{"compound": "ZrHf₅Sc₂N₂", "space_group": "#38", "system": "-2.25% biaxial strain in the (100) plane", "method": "DFT-PBEsol", "atomic volume [Å3/atom]": 17.5}
{"compound": "FeMgBaH₆", "space_group": "#216", "method": "DFT (LDA)", "atomic volume [Å3/atom]": 10.2}
{"compound": "Pd₄HfCaP₄", "space_group": "#12", "system": "-2% uniaxial strain along [010]", "method": "MACE-MPA-0 (machine-learned potential)", "atomic volume [Å3/atom]": 16.2}
{"compound": "ZrGeSi2O8", "space_group": "C2/m", "system": "at 2 GPa", "method": "rigid-ion Morse (force field)", "atomic volume [Å3/atom]": 9.6}
{"compound": "GaB₄N₃P₂", "space_group": "#160", "method": "DFT-PBEsol", "atomic volume [Å3/atom]": 9.3}
{"compound": "Al₄Ga₃P₇", "space_group": "#160", "system": "R3m order with 29% unlike pairs", "method": "DFT-PBEsol", "atomic volume [Å3/atom]": 20.3}
{"compound": "LaNaTa2O7", "space_group": "I-4m2", "method": "SevenNet-l3i5 (machine-learned potential)", "atomic volume [Å3/atom]": 15.1}
{"compound": "NiNaKF₄", "space_group": "#42", "system": "+2% biaxial strain in the (110) plane", "method": "DFT-PBE", "atomic volume [Å3/atom]": 14.8}